Relaxed structures from a DFT study of Al on Pt's site at the 1/2⟨110⟩ 60° dislocation in Pt (Fm-3m)

They can include metastable forms and reference structures, such as a clean host or a free molecule. Learned potentials proposed many of the starting structures, and made any amorphous part.

The defect in the dipole's cell (AlPt629), relaxed in PBEsol with the first 426 atoms held:
630
Lattice="42.2779 0 -0.6929 1.1936 27.1104 0.6847 0 0 8.3149" pbc="T T T"
Pt 24.826 0.915 -0.37
Pt 29.762 0.766 -0.285
Pt 19.886 1.14 -0.294
Pt 26.504 3.087 -0.287
Pt 40.86 10.074 -0.264
Pt 42.398 12.442 -0.335
Pt 14.929 1.365 -0.198
Pt 28.166 5.28 -0.194
Pt 23.306 5.441 -0.23
Pt 39.349 7.726 -0.17
Pt 31.406 2.979 -0.138
Pt 41.211 3.319 -0.053
Pt 33.006 5.25 -0.098
Pt 37.839 5.403 -0.083
Pt 34.724 0.798 -0.013
Pt 39.685 1.034 0.012
Pt 36.293 3.096 -0.031
Pt 20.491 14.74 0.061
Pt 6.497 8.136 0.16
Pt 19.104 19.406 0.208
Pt 20.867 21.591 0.25
Pt 3.283 10.302 0.276
Pt 22.611 23.738 0.27
Pt 24.325 25.874 0.278
Pt 1.832 7.935 0.397
Pt 19.376 26.111 0.375
Pt 3.902 3.552 0.641
Pt 0.425 5.613 0.55
Pt 2.385 1.282 0.67
Pt 5.384 5.79 0.67
Pt 7.409 1.505 0.841
Pt 42.799 23.824 0.782
Pt 39.347 25.862 0.753
Pt 27.291 0.828 1.023
Pt 22.359 1.022 1.047
Pt 17.409 1.259 1.143
Pt 24.053 3.176 1.091
Pt 12.444 1.446 1.191
Pt 28.954 3.017 1.151
Pt 19.124 3.394 1.151
Pt 9.064 3.68 1.159
Pt 30.59 5.237 1.244
Pt 25.738 5.352 1.16
Pt 20.866 5.542 1.173
Pt 15.929 5.752 1.247
Pt 22.625 7.728 1.214
Pt 41.734 7.829 1.162
Pt 32.248 0.738 1.261
Pt 33.849 3.011 1.324
Pt 14.135 3.605 1.255
Pt 35.419 5.313 1.308
Pt 40.266 5.507 1.277
Pt 10.762 5.854 1.346
Pt 17.899 7.949 1.26
Pt 13.284 8.148 1.343
Pt 19.616 10.17 1.302
Pt 37.2 0.908 1.405
Pt 42.171 1.156 1.377
Pt 38.747 3.204 1.353
Pt 8.763 8.133 1.436
Pt 14.958 10.408 1.369
Pt 16.558 12.638 1.411
Pt 2.049 26.11 1.411
Pt 7.009 26.345 1.436
Pt 10.299 10.499 1.458
Pt 11.866 12.784 1.473
Pt 18.149 14.861 1.467
Pt 13.451 15.044 1.499
Pt 8.742 15.061 1.545
Pt 19.773 17.083 1.526
Pt 15.062 17.283 1.539
Pt 10.327 17.362 1.539
Pt 7.154 19.589 1.536
Pt 3.893 21.74 1.505
Pt 8.726 21.892 1.52
Pt 5.439 24.047 1.453
Pt 5.625 10.413 1.583
Pt 7.17 12.741 1.56
Pt 4.032 14.919 1.631
Pt 5.595 17.263 1.58
Pt 2.381 19.417 1.591
Pt 16.719 19.502 1.596
Pt 11.931 19.631 1.558
Pt 13.566 21.857 1.617
Pt 10.327 24.161 1.561
Pt 4.186 8.041 1.68
Pt 0.937 10.184 1.742
Pt 2.468 12.557 1.679
Pt 0.869 17.07 1.684
Pt 18.426 21.693 1.653
Pt 20.14 23.853 1.695
Pt 15.229 24.049 1.711
Pt 21.849 25.993 1.715
Pt 11.971 26.372 1.709
Pt 16.908 26.219 1.792
Pt 2.878 5.714 1.933
Pt 1.406 3.435 2.005
Pt 4.893 1.414 2.082
Pt 41.839 25.987 2.124
Pt 6.46 3.672 2.175
Pt 40.326 23.708 2.189
Pt 42.273 19.314 2.337
Pt 24.826 0.915 2.402
Pt 42.398 12.442 2.437
Pt 29.762 0.766 2.487
Pt 19.886 1.14 2.478
Pt 9.943 1.492 2.474
Pt 26.504 3.087 2.484
Pt 21.594 3.28 2.498
Pt 23.306 5.441 2.541
Pt 40.859 10.074 2.507
Pt 14.929 1.365 2.573
Pt 31.406 2.979 2.634
Pt 16.637 3.508 2.587
Pt 28.166 5.28 2.577
Pt 18.411 5.65 2.59
Pt 8.079 5.824 2.644
Pt 39.349 7.726 2.602
Pt 20.252 7.835 2.617
Pt 36.293 3.096 2.741
Pt 41.211 3.319 2.719
Pt 11.615 3.668 2.662
Pt 33.006 5.25 2.674
Pt 37.839 5.403 2.688
Pt 13.394 5.828 2.683
Pt 15.576 8.061 2.684
Pt 21.955 10.049 2.667
Pt 17.285 10.295 2.717
Pt 34.724 0.798 2.759
Pt 39.685 1.034 2.783
Pt 11.017 8.177 2.773
Pt 12.629 10.482 2.798
Pt 18.898 12.518 2.77
Pt 14.214 12.732 2.826
Pt 20.491 14.74 2.833
Pt 2.986 23.939 2.84
Pt 4.534 26.236 2.789
Pt 6.497 8.136 2.932
Pt 7.97 10.47 2.898
Pt 9.519 12.784 2.899
Pt 15.803 14.967 2.87
Pt 11.096 15.078 2.904
Pt 17.423 17.193 2.923
Pt 7.96 17.331 2.938
Pt 12.695 17.344 2.923
Pt 4.767 19.512 2.939
Pt 9.541 19.634 2.925
Pt 1.466 21.637 2.916
Pt 6.312 21.83 2.886
Pt 11.142 21.902 2.95
Pt 7.883 24.131 2.87
Pt 9.486 26.403 2.935
Pt 3.283 10.302 3.048
Pt 4.817 12.664 3.001
Pt 6.387 15.004 2.968
Pt 3.231 17.173 3.01
Pt 19.104 19.406 2.98
Pt 14.325 19.58 2.967
Pt 20.867 21.591 3.021
Pt 15.994 21.783 3.035
Pt 22.611 23.738 3.042
Pt 12.779 24.121 3.044
Pt 24.325 25.874 3.05
Pt 1.679 14.814 3.077
Pt 17.681 23.958 3.103
Pt 19.376 26.111 3.147
Pt 1.832 7.935 3.169
Pt 14.443 26.308 3.173
Pt 0.425 5.613 3.322
Pt 2.385 1.282 3.441
Pt 3.902 3.552 3.412
Pt 5.385 5.79 3.442
Pt 39.347 25.862 3.524
Pt 7.409 1.505 3.613
Pt 42.799 23.824 3.553
Pt 27.291 0.828 3.794
Pt 22.359 1.022 3.818
Pt 17.409 1.259 3.915
Pt 28.954 3.017 3.923
Pt 24.053 3.176 3.863
Pt 19.124 3.394 3.923
Pt 9.064 3.68 3.931
Pt 25.738 5.352 3.931
Pt 20.866 5.543 3.944
Pt 41.734 7.829 3.933
Pt 32.248 0.738 4.032
Pt 12.444 1.446 3.963
Pt 14.135 3.605 4.027
Pt 30.59 5.237 4.016
Pt 40.266 5.507 4.048
Pt 15.929 5.752 4.018
Pt 22.625 7.728 3.986
Pt 17.9 7.949 4.032
Pt 42.171 1.156 4.149
Pt 33.849 3.011 4.096
Pt 38.747 3.204 4.125
Pt 35.419 5.313 4.079
Pt 10.763 5.854 4.118
Pt 13.284 8.148 4.114
Pt 19.616 10.17 4.074
Pt 14.958 10.408 4.14
Pt 37.2 0.908 4.177
Pt 8.763 8.133 4.208
Pt 10.299 10.499 4.23
Pt 16.558 12.638 4.183
Pt 11.866 12.784 4.245
Pt 18.149 14.861 4.239
Pt 5.439 24.047 4.225
Pt 2.049 26.11 4.182
Pt 7.009 26.345 4.208
Pt 7.17 12.741 4.331
Pt 13.451 15.044 4.271
Pt 8.742 15.061 4.316
Pt 19.773 17.083 4.298
Pt 15.062 17.283 4.311
Pt 10.327 17.362 4.311
Pt 7.153 19.589 4.308
Pt 11.931 19.631 4.33
Pt 3.893 21.74 4.277
Pt 8.726 21.892 4.292
Pt 10.327 24.161 4.332
Pt 5.625 10.413 4.355
Pt 2.468 12.557 4.45
Pt 4.032 14.919 4.403
Pt 5.595 17.263 4.352
Pt 2.381 19.417 4.362
Pt 16.719 19.502 4.367
Pt 18.426 21.693 4.425
Pt 13.566 21.857 4.389
Pt 4.186 8.041 4.452
Pt 0.937 10.184 4.514
Pt 0.869 17.07 4.456
Pt 20.14 23.853 4.467
Pt 15.229 24.049 4.482
Pt 21.849 25.992 4.487
Pt 11.971 26.372 4.48
Pt 16.908 26.219 4.564
Pt 2.878 5.714 4.705
Pt 1.406 3.435 4.777
Pt 4.894 1.414 4.854
Pt 6.46 3.672 4.947
Pt 41.839 25.987 4.895
Pt 40.325 23.708 4.96
Pt 42.273 19.314 5.109
Pt 24.826 0.915 5.174
Pt 19.886 1.14 5.25
Pt 9.943 1.492 5.246
Pt 42.398 12.442 5.208
Pt 29.762 0.766 5.259
Pt 14.929 1.365 5.345
Pt 26.504 3.087 5.256
Pt 21.594 3.28 5.27
Pt 28.166 5.28 5.349
Pt 23.306 5.441 5.313
Pt 40.859 10.074 5.279
Pt 31.406 2.979 5.406
Pt 16.638 3.508 5.359
Pt 11.615 3.668 5.433
Pt 33.006 5.25 5.445
Pt 18.412 5.65 5.362
Pt 8.079 5.824 5.416
Pt 39.349 7.726 5.373
Pt 20.252 7.835 5.389
Pt 21.955 10.049 5.439
Pt 34.724 0.798 5.53
Pt 36.293 3.096 5.513
Pt 41.211 3.319 5.491
Pt 37.839 5.403 5.46
Pt 13.394 5.828 5.455
Pt 15.576 8.061 5.456
Pt 11.017 8.177 5.545
Pt 17.285 10.295 5.489
Pt 18.898 12.518 5.542
Pt 39.685 1.034 5.555
Pt 12.629 10.482 5.569
Pt 14.214 12.732 5.597
Pt 20.491 14.74 5.604
Pt 15.803 14.967 5.641
Pt 2.986 23.939 5.612
Pt 7.883 24.131 5.642
Pt 4.534 26.236 5.56
Pt 6.497 8.136 5.703
Pt 7.97 10.47 5.67
Pt 9.519 12.784 5.67
Pt 6.387 15.004 5.739
Pt 11.096 15.078 5.675
Pt 17.423 17.193 5.695
Pt 7.96 17.331 5.71
Pt 12.695 17.344 5.695
Pt 4.767 19.512 5.711
Pt 9.541 19.634 5.697
Pt 14.325 19.58 5.739
Pt 1.465 21.637 5.688
Pt 6.312 21.83 5.658
Pt 11.142 21.902 5.722
Pt 9.486 26.403 5.706
Pt 3.283 10.302 5.819
Pt 4.817 12.664 5.772
Pt 1.679 14.814 5.848
Pt 3.231 17.173 5.782
Pt 19.104 19.406 5.751
Pt 20.867 21.591 5.793
Pt 15.994 21.783 5.807
Pt 22.61 23.738 5.813
Pt 12.779 24.121 5.815
Pt 24.325 25.874 5.822
Pt 1.832 7.935 5.94
Pt 17.68 23.958 5.875
Pt 19.376 26.111 5.919
Pt 14.443 26.308 5.944
Pt 0.425 5.613 6.093
Pt 2.385 1.282 6.213
Pt 3.902 3.552 6.184
Pt 5.385 5.79 6.213
Pt 42.799 23.824 6.325
Pt 39.347 25.862 6.296
Pt 7.409 1.505 6.384
Pt 27.291 0.828 6.566
Pt 22.359 1.022 6.59
Pt 24.053 3.176 6.634
Pt 17.409 1.259 6.687
Pt 12.444 1.446 6.735
Pt 28.954 3.017 6.695
Pt 19.124 3.394 6.695
Pt 9.064 3.68 6.702
Pt 25.738 5.352 6.703
Pt 20.866 5.543 6.716
Pt 41.734 7.829 6.705
Pt 32.248 0.738 6.804
Pt 14.135 3.605 6.798
Pt 30.59 5.237 6.788
Pt 40.266 5.507 6.82
Pt 15.929 5.752 6.79
Pt 22.625 7.728 6.758
Pt 17.9 7.949 6.803
Pt 19.616 10.17 6.846
Pt 37.2 0.908 6.948
Pt 42.171 1.156 6.921
Pt 33.849 3.011 6.867
Pt 38.747 3.204 6.897
Pt 35.419 5.313 6.851
Pt 10.762 5.854 6.889
Pt 13.284 8.148 6.886
Pt 14.958 10.408 6.912
Pt 8.763 8.133 6.98
Pt 10.299 10.499 7.002
Pt 16.558 12.638 6.954
Pt 11.866 12.784 7.017
Pt 18.149 14.861 7.011
Pt 13.451 15.044 7.042
Pt 3.893 21.74 7.048
Pt 5.439 24.047 6.996
Pt 2.049 26.11 6.954
Pt 7.009 26.345 6.979
Pt 5.625 10.413 7.126
Pt 7.17 12.741 7.103
Pt 8.742 15.061 7.088
Pt 19.773 17.083 7.07
Pt 5.595 17.263 7.123
Pt 15.062 17.283 7.083
Pt 10.327 17.362 7.083
Pt 2.381 19.417 7.134
Pt 16.719 19.502 7.139
Pt 7.153 19.589 7.08
Pt 11.931 19.631 7.101
Pt 8.726 21.892 7.063
Pt 10.327 24.161 7.104
Pt 4.186 8.041 7.224
Pt 2.468 12.557 7.222
Pt 4.032 14.919 7.174
Pt 0.869 17.07 7.227
Pt 18.426 21.693 7.196
Pt 13.566 21.857 7.16
Pt 20.14 23.853 7.239
Pt 0.937 10.184 7.286
Pt 15.229 24.049 7.254
Pt 21.849 25.992 7.259
Pt 16.908 26.219 7.336
Pt 11.971 26.372 7.252
Pt 1.406 3.435 7.549
Pt 2.878 5.714 7.477
Pt 4.893 1.414 7.625
Pt 6.46 3.672 7.718
Pt 40.325 23.708 7.732
Pt 41.839 25.987 7.667
Pt 42.273 19.314 7.88
Pt 9.943 1.492 8.018
Pt 21.594 3.28 8.042
Pt 16.637 3.508 8.131
Pt 18.411 5.65 8.134
Pt 11.615 3.668 8.205
Pt 8.079 5.824 8.187
Pt 13.393 5.828 8.227
Pt 20.252 7.835 8.16
Pt 15.576 8.061 8.227
Pt 21.955 10.049 8.211
Pt 11.017 8.177 8.317
Pt 17.285 10.295 8.261
Pt 12.629 10.482 8.341
Pt 18.898 12.518 8.314
Pt 4.533 26.236 8.332
Pt 7.97 10.47 8.442
Pt 14.214 12.732 8.369
Pt 9.519 12.784 8.442
Pt 15.803 14.967 8.413
Pt 11.096 15.078 8.447
Pt 6.312 21.83 8.429
Pt 2.986 23.939 8.384
Pt 7.883 24.131 8.414
Pt 4.817 12.664 8.544
Pt 6.387 15.004 8.511
Pt 17.423 17.193 8.467
Pt 7.96 17.331 8.482
Pt 12.695 17.344 8.467
Pt 4.767 19.512 8.483
Pt 9.541 19.634 8.468
Pt 14.325 19.58 8.511
Pt 1.465 21.637 8.46
Pt 11.142 21.902 8.493
Pt 9.485 26.403 8.478
Pt 1.679 14.814 8.62
Pt 3.231 17.173 8.554
Pt 15.994 21.783 8.578
Pt 17.68 23.958 8.647
Pt 12.779 24.121 8.587
Pt 14.443 26.308 8.716
Pt 39.259 14.589 -0.262
Pt 25.012 7.633 -0.173
Pt 36.133 9.883 -0.16
Pt 37.692 12.229 -0.212
Pt 29.801 7.513 -0.136
Pt 34.576 7.557 -0.115
Pt 26.665 9.847 -0.118
Pt 31.403 9.796 -0.118
Pt 28.276 12.091 -0.078
Pt 32.985 12.105 -0.125
Pt 29.883 14.393 -0.054
Pt 34.56 14.406 -0.143
Pt 23.581 12.272 -0.046
Pt 25.177 14.498 0.009
Pt 26.779 16.726 0.049
Al 31.433 16.662 -0.045
Pt 32.958 18.991 -0.017
Pt 22.11 16.962 0.119
Pt 28.419 18.993 0.078
Pt 30.999 21.271 0.074
Pt 23.821 19.184 0.161
Pt 25.817 21.381 0.173
Pt 27.606 23.526 0.165
Pt 29.291 25.687 0.234
Pt 32.675 23.462 0.273
Pt 34.326 25.639 0.584
Pt 36.343 21.345 0.752
Pt 37.831 23.589 0.781
Pt 41.305 21.53 0.871
Pt 39.893 19.209 1.017
Pt 40.047 12.331 1.114
Pt 41.607 14.702 1.06
Pt 38.44 16.843 1.134
Pt 27.407 7.555 1.227
Pt 38.497 9.972 1.181
Pt 35.338 12.144 1.226
Pt 36.908 14.484 1.19
Pt 32.189 7.512 1.267
Pt 36.963 7.632 1.253
Pt 29.038 9.8 1.27
Pt 33.768 9.818 1.252
Pt 24.306 9.941 1.271
Pt 30.635 12.088 1.286
Pt 25.928 12.168 1.324
Pt 32.201 14.4 1.275
Pt 33.708 16.679 1.264
Pt 35.22 18.995 1.261
Pt 21.238 12.392 1.36
Pt 27.523 14.409 1.363
Pt 22.831 14.613 1.421
Pt 29.125 16.652 1.37
Pt 30.685 18.937 1.401
Pt 24.439 16.836 1.472
Pt 26.138 19.069 1.508
Pt 28.368 21.308 1.51
Pt 30.129 23.464 1.535
Pt 21.474 19.299 1.577
Pt 33.663 21.318 1.561
Pt 23.326 21.485 1.602
Pt 25.101 23.624 1.604
Pt 26.807 25.767 1.621
Pt 31.79 25.648 1.724
Pt 35.279 23.472 2.018
Pt 36.843 25.73 2.112
Pt 38.851 21.428 2.258
Pt 40.791 16.961 2.443
Pt 39.259 14.589 2.509
Pt 37.538 19.101 2.503
Pt 29.801 7.512 2.635
Pt 25.012 7.633 2.598
Pt 36.133 9.882 2.611
Pt 37.694 12.228 2.56
Pt 34.545 14.418 2.626
Pt 36.101 16.731 2.607
Pt 34.576 7.553 2.655
Pt 31.404 9.786 2.652
Pt 26.669 9.853 2.653
Pt 28.28 12.096 2.693
Pt 32.988 12.082 2.651
Pt 23.58 12.271 2.726
Pt 29.862 14.359 2.719
Pt 31.426 16.643 2.694
Pt 25.17 14.496 2.78
Pt 26.76 16.725 2.827
Pt 28.427 18.973 2.845
Pt 32.941 19.013 2.751
Pt 22.109 16.962 2.89
Pt 23.822 19.185 2.933
Pt 31.025 21.288 2.853
Pt 25.819 21.383 2.945
Pt 27.609 23.525 2.938
Pt 32.685 23.473 3.046
Pt 29.292 25.688 3.006
Pt 34.33 25.641 3.355
Pt 36.348 21.349 3.524
Pt 41.306 21.531 3.642
Pt 37.834 23.59 3.553
Pt 41.607 14.703 3.831
Pt 39.896 19.211 3.789
Pt 40.048 12.331 3.886
Pt 38.454 16.844 3.907
Pt 32.188 7.506 4.04
Pt 27.407 7.558 3.998
Pt 36.962 7.632 4.024
Pt 29.037 9.797 4.042
Pt 33.771 9.802 4.025
Pt 24.307 9.941 4.042
Pt 38.497 9.972 3.953
Pt 35.339 12.145 3.995
Pt 36.906 14.482 3.959
Pt 35.218 19.004 4.024
Pt 30.636 12.066 4.06
Pt 25.927 12.168 4.095
Pt 21.237 12.391 4.132
Pt 27.513 14.407 4.138
Pt 32.204 14.371 4.064
Pt 33.738 16.684 4.065
Pt 22.828 14.611 4.193
Pt 29.108 16.647 4.16
Pt 24.429 16.838 4.247
Pt 30.688 18.95 4.186
Pt 26.142 19.074 4.279
Pt 21.473 19.299 4.348
Pt 28.375 21.3 4.278
Pt 33.67 21.322 4.334
Pt 30.128 23.469 4.308
Pt 23.327 21.485 4.374
Pt 25.102 23.625 4.376
Pt 26.807 25.767 4.392
Pt 31.792 25.651 4.497
Pt 35.283 23.475 4.791
Pt 36.845 25.731 4.884
Pt 38.852 21.427 5.031
Pt 40.792 16.961 5.217
Pt 37.694 12.228 5.33
Pt 39.259 14.588 5.281
Pt 37.536 19.1 5.273
Pt 29.801 7.512 5.408
Pt 25.012 7.633 5.37
Pt 34.576 7.553 5.429
Pt 31.404 9.784 5.425
Pt 26.669 9.853 5.426
Pt 36.133 9.881 5.383
Pt 32.989 12.081 5.413
Pt 34.547 14.416 5.405
Pt 36.103 16.731 5.367
Pt 28.28 12.097 5.466
Pt 23.581 12.272 5.498
Pt 29.864 14.36 5.488
Pt 31.423 16.651 5.539
Pt 32.941 19.017 5.528
Pt 25.172 14.497 5.554
Pt 26.765 16.726 5.589
Pt 28.428 18.972 5.622
Pt 31.027 21.287 5.609
Pt 22.109 16.962 5.663
Pt 23.822 19.185 5.704
Pt 25.819 21.383 5.716
Pt 27.609 23.526 5.708
Pt 32.684 23.473 5.818
Pt 29.292 25.688 5.777
Pt 34.33 25.641 6.127
Pt 36.346 21.347 6.296
Pt 37.832 23.589 6.325
Pt 41.305 21.53 6.414
Pt 41.607 14.702 6.603
Pt 39.893 19.208 6.561
Pt 38.497 9.972 6.725
Pt 40.047 12.33 6.658
Pt 36.908 14.484 6.728
Pt 38.442 16.843 6.681
Pt 32.189 7.512 6.812
Pt 27.407 7.556 6.769
Pt 36.963 7.632 6.796
Pt 29.037 9.8 6.814
Pt 33.768 9.818 6.798
Pt 24.305 9.941 6.813
Pt 30.635 12.084 6.834
Pt 35.339 12.144 6.764
Pt 32.202 14.394 6.848
Pt 35.22 18.997 6.793
Pt 25.928 12.169 6.867
Pt 21.238 12.392 6.903
Pt 27.527 14.412 6.912
Pt 33.723 16.681 6.856
Pt 22.832 14.613 6.966
Pt 29.137 16.656 6.959
Pt 24.441 16.837 7.02
Pt 30.684 18.932 6.981
Pt 26.139 19.069 7.049
Pt 28.37 21.309 7.046
Pt 21.474 19.299 7.12
Pt 33.665 21.316 7.105
Pt 23.326 21.485 7.145
Pt 30.13 23.465 7.079
Pt 25.101 23.624 7.147
Pt 26.807 25.767 7.164
Pt 31.792 25.649 7.269
Pt 35.277 23.472 7.563
Pt 36.842 25.729 7.656
Pt 38.851 21.425 7.802
Pt 40.79 16.96 7.988
Pt 37.532 19.097 8.046
Pt 36.086 16.728 8.146
